compound; space group; case; functional; remark; result
amorphous SiO2 with 4.1 OH per nm²; -; "reaction O-H* + Hf(NMe2)4 → O-Hf(NMe2)3* + HNMe2 (Hf(NMe2)4 = tetrakis(dimethylamido)hafnium) at a full inhibitor layer of methanesulfonic acid (bound by MeSO3H + OH* → CH3SO3* + H2O; 3.4 per nm²), less one molecule per cell,, 1.45 nm² cell"; optB88-vdW//r2SCAN+rVV10; "not checked against measurements; one patch of a glass that a learned potential made; the slab has a lower form"; "energy change of reaction from isolated reactants to adsorbed products -1.33 eV; reaction energy between isolated reactants and isolated products -0.86 eV"
rutile SnO2; -; W incorporated on the Sn sublattice, charge +2, no free-carrier scattering, 1e20 defects/cm³, 300 K, relaxation-time approximation; PBEsol (partly with r2SCAN force constants) + T-matrix and Boltzmann transport; "the same calculation in r2SCAN missed its lab check on dopants that give free carriers; the defect's scattering is probably a little low; the change in the bonds probably reaches beyond the atoms calculated"; "50% accumulation frequency of the lattice thermal conductivity 2.6 THz; phonon MFP at 50% thermal conductivity accumulation 54 nm"
bare Co(0001); -; "C atom (in C6H6N; bonded to N and 2 C, and to Co of the surface) of the adsorbed product of the step aniline → NHPh* + H* (aniline dissociates at a bond to H), coverage 1.19 per nm²"; r2SCAN on r2SCAN+rVV10 geometries; the product may have lower forms; "Bader charge on C in the ground state 0.35 e; QTAIM charge of C in the presence of the core hole, including the hole's charge -0.85 e; increase in the adsorbate's Bader electron population with the core hole (an overestimate of the charge transfer) 0.89"
SiO2 on the polar faces of GaN; -; "Ga atom (bonded to 3 N at 2.02 to 2.06 Å and 1 Si at 2.62 Å; 1.6 Å from the defect's centre; 0.3 Å into the GaN from the interface at the Ga face (0001) of GaN) at an O vacancy (charge 0; 1.2 Å into the amorphous SiO2 from the interface at the Ga face (0001) of GaN) in a stack"; PBEsol ΔSCF on HSE06 geometries; "atoms' shifts narrowly missed their lab check; one small model of the interface"; "ΔBE(Ga 2p) vs. the interior average of defect-free GaN -0.11 eV; initial-state component of the Ga 2p binding-energy shift, referenced to the average peak position inside the pristine GaN -0.07 eV; Ga 2p CLS, final-state term (zero at the mean line inside defect-free GaN) -0.04 eV"
amorphous InGaZnO4 of low density (5.53 g/cm³); -; "O atom (bonded to 1 Ga and 3 Zn; 3.91 Å from the defect) at interstitial H (charge +1; as a hydroxyl; nearest metals Ga at 2.3 Å, Zn at 2.6 Å, Zn at 2.9 Å, Zn at 3.6 Å and Zn at 3.6 Å)"; LAK on r2SCAN geometries; "such values missed their lab check; a learned potential made the glass; includes a lasting rearrangement of the glass"; ¹⁷O quadrupolar coupling constant C_Q 1.68 MHz
OH⁻-mediated Sc–O bond scission in the Sc2O3 model cluster Sc(OH)2(H2O)-OSc(OH)2(H2O) in water; -; 3 further explicit waters, etchant at 1 mol/L, hydrolysis; ωB97M-V/SMD//B3LYP-D4; "this method missed its lab check; the metal has fewer neighbors than in many solids, so may react far more easily than its film; the metal may hold too few waters; ωB97M-V's barriers on metals are below measured ones; forms with a further bridge, which can be much lower, were left out"; "effective activation Gibbs energy at 25 °C (maximum rise above the lowest preceding minimum, reactants included) 54.4 kJ mol⁻¹; decadic logarithm of the Eyring–Polanyi rate per bond in s⁻¹ at 25 °C with etchant at 1 mol dm⁻³ 3.3"
bare platinum(111); -; "MoCl5 adsorbed on a full inhibitor layer of ethanol (bound by EtOH → C2H5O* + ½ H2; 4.2 per nm²), 1.67 nm² cell"; r2SCAN+rVV10; the reference layer relaxed to a lower form; "nearest-neighbour distance from the molecule's Cl to surface Pt 2.42 Å; nearest-neighbour distance from the molecule's Mo to inhibitor O 2.16 Å; height of the precursor Mo atom above the topmost heavy atom of the undisturbed layer 1.0 Å; total Bader charge of the adsorbed molecule -0.76 e"
the gas-phase dissociative electron attachment e⁻ + AlH(OH) → Al(OH) + H⁻; -; -; PBE0-D3(BJ)//ωB97X-D3(BJ); not checked against measurements; thermochemical threshold E_th(0 K) 0.93 eV
SiH2F2* → SiHF2* + H* on Ni/Si-terminated NiSi(111); -; -; optB88-vdW//rev-vdW-DF2; not checked against measurements; surface reaction energy ΔE, each adsorbate in its own cell -1.12 eV
orthorhombic antipolar ZrO2 (space group No. 61, Pbca) containing samarium on 12.5% of its cation sites and charge-balancing oxygen vacancies on 3.12% of its O sites; -; stress-free, one quasi-random Zr28Sm4O62 cell; DFT (PBEsol); not checked against measurements; "shortest lattice parameter of the pseudocubic cell 5.104 Å; intermediate pseudocubic lattice parameter 5.149 Å; longest pseudocubic lattice parameter 5.233 Å"
TiN(100) (clean surface); -; "reaction Ru(EtCp)(dmpd) → Ru(dmpd)* + EtCp* (Ru(EtCp)(dmpd) = (2,4-dimethylpentadienyl)(ethylcyclopentadienyl)ruthenium) at a full inhibitor layer of butanal (bound by butanal → C4H7O* + ½ H2; 5.6 per nm²), less one molecule per cell,, 1.78 nm² cell, gas at 10 Pa"; transition-state theory on rev-vdW-DF2//r2SCAN+rVV10; "not checked against measurements; a structure isn't fully relaxed; a surface atom is drawn up, over an unknown barrier; from a constrained structure, not a true saddle; its electronic state is in doubt; the final products' energy is unknown; with estimated vibrations"; "log₁₀ of the net reaction rate per surface site (s⁻¹) at 150 °C, side reactions ignored -77.9; log₁₀ of the net reaction rate per surface site (s⁻¹) at 250 °C, side reactions ignored -63.2; log₁₀ of the net reaction rate per surface site (s⁻¹) at 350 °C, side reactions ignored -53.3"
amorphous multicomponent oxide with In, Ga and Zn cations in a mole ratio of 1:3:6; -; "In atom (neighbours O at 2.13, 2.13, 2.15, 2.16, 2.23 and 2.27 Å; nearest metal Zn at 3.07 Å; 3.29 Å from the defect) at an O vacancy holding one H (charge 0; as H on metal; the missing O was bonded to 1 Ga and 3 Zn; nearest metals Ga at 1.8 Å, Zn at 2.0 Å, Zn at 2.0 Å, Zn at 2.6 Å and In at 3.3 Å)"; HSE06 on r2SCAN geometries; "not checked against measurements; a learned potential made the glass; this method's Ga and In couplings were 30 to 70% too small in two measured radicals; the isotropic part lacks core polarization; this form is never the stable one in HSE06"; "¹¹⁵In Fermi contact hyperfine coupling 39.5 MHz; ¹¹⁵In HFCC (smallest-magnitude principal component) 37.6 MHz; principal hyperfine parameter A_ii of ¹¹⁵In (second largest in magnitude) 37.7 MHz; principal value of A(¹¹⁵In) with the largest magnitude 43.1 MHz"
gas-phase dissociative electron attachment e⁻ + AlCl2(Me-amd) → AlCl(Me-amd)⁻ + Cl; -; Me-amd: N,N'-dimethylacetamidinato; PBE0-D3(BJ)//ωB97X-D3(BJ); not checked against measurements; thermochemical threshold E_th(0 K) 4.47 eV
gas-phase ion-pair formation e⁻ + P(OMe)3 → P(OMe)2⁺ + OCH3⁻ + e⁻; -; -; ωB97M-V//ωB97X-D3(BJ); not checked against measurements; thermochemical threshold E_th(0 K) 8.84 eV
Al(CH3CH(CH2)CH3)(acac) adsorbed on Al/Ir-terminated IrAl(110); -; acac: acetylacetonate; RPBE//rev-vdW-DF2; the same calculation in rev-vdW-DF2 missed its lab check; formation energy taking Al(s), CH4(g), H2O(g) and H2(g) as the reference states 7.32 eV
[Ni(CH3O3S)(H2O)5]+ (solvent: water); -; "octahedral, triplet, ligand bound by 1 sulfuryl O; ligand, in any protonation state: methanesulfonate"; B3LYP-D4/C-PCM with no outer waters; -; "bond length r(O-H) at the H bearing the most positive charge 0.971 Å; zero-point vibrational energy (ZPVE) 463.6 kJ mol⁻¹; nickel coordination number (CN) 6"
first transition state in the aqueous cleavage of the Si-Si bond of SiH2(OH)-SiH3 (a cluster model of silicon) by water; -; "3 further explicit waters, in pure water, direct path with no adduct; at this point: Si-O forms, Si-Si breaks and H transfer"; ωB97M-V/SMD//B3LYP-D4; -; "Wiberg bond order between the central Si and the leaving Si 0.27; intrinsic atomic orbital (IAO) charge on the Si center 1.28 e; intrinsic atomic orbital (IAO) charge of the departing silicon -0.24 e; Wiberg bond index of the forming Si–O bond 0.65"
substitutional N at the O site in a-InGaZnO with In:Ga:Zn = 3:1:1; -; Fermi level at the conduction band minimum, against ½N2 and ½O2; hybrid DFT (HSE06); "a learned potential made the glass; not checked against measurements, and a related check on crystals missed"; "σ of the defect formation energy E^f over all sampled sites for q = +1 0.49 eV; σ of the defect formation energy E^f over all sampled sites for q = -1 0.23 eV"
wurtzite AlN; P63mc; Ru on Al's site, net spin 0 μB at charge +1 and 1 μB at charge 0; HISS; such values missed their lab check; "classical (Franck-Condon) emission energy for radiative electron capture at charge +1 2.70 eV; E_abs for electron photoemission to the conduction band from q = 0 (vertical) 4.42 eV; vertical emission energy for radiative capture of a hole by the defect in charge state 0 2.20 eV; vertical absorption energy for exciting a valence band electron to the defect at charge +1 3.92 eV"
VN; P-6m2; dissolved Cu, rich limits set by the pure elements or spontaneous vacancies, ignoring other compounds; PBEsol on r2SCAN geometries; "the same calculation in r2SCAN missed its lab check; this route is in doubt"; "equilibrium E_a for V-vacancy-assisted diffusion from the ground-state site, V-rich 6.87 eV; equilibrium E_a for N-vacancy-assisted diffusion from the ground-state site, V-rich 4.71 eV; equilibrium E_a for V-vacancy-assisted diffusion from the ground-state site, N-rich 4.11 eV; equilibrium E_a for N-vacancy-assisted diffusion from the ground-state site, N-rich 12.98 eV"
atomic Al adsorbed on Al-terminated θ-CuAl2(001) precovered with 10.9 O per nm²; -; 1.46 nm² cell; r2SCAN+rVV10//rev-vdW-DF2; "the same calculation in rev-vdW-DF2 missed its lab check on clean surfaces; the surface itself rearranges; the layer has a lower arrangement that the search missed; may include a further rebuilding of the surface"; "formation energy with respect to Al(s) -0.97 eV; adsorption energy penalty vs. the clean surface (positive = weaker binding) -1.14 eV"
gaseous [InBr3]2; -; name: indium tribromide dimer; binary-encounter-Bethe (BEB) theory on Hartree-Fock orbitals with an ωB97M-V threshold; not checked against measurements; "electron-impact total ionization cross section (TICS) at 12 eV 0.858 Å²; electron-impact total ionization cross section (TICS) at 15 eV 5.20 Å²; electron-impact total ionization cross section (TICS) at 20 eV 12.7 Å²; electron-impact total ionization cross section (TICS) at 30 eV 21.3 Å²; electron-impact total ionization cross section (TICS) at 50 eV 27.8 Å²; electron-impact total ionization cross section (TICS) at 70 eV 28.7 Å²"
amorphous multicomponent oxide with In, Ga and Zn cations in a mole ratio of 4:2:3; -; O atom (bonded to 3 In and 1 Zn at 1.98 to 2.38 Å), defect-free, quenched sample 4; HSE06 on r2SCAN geometries; "such values missed their lab check; a learned potential made the glass"; ¹⁷O quadrupolar coupling constant C_Q 2.79 MHz
gaseous InMe3(PH3); -; name: trimethyl(phosphine)indium; r2SCAN-D4//ωB97X-D3(BJ); not checked against measurements; "vertical IP 8.16 eV; ionization energy (adiabatic) 7.32 eV; AEA to a weakly bound anionic complex of fragments 0.14 eV; vertical detachment energy (VDE) of the anion as a loosely bound fragment complex 1.09 eV"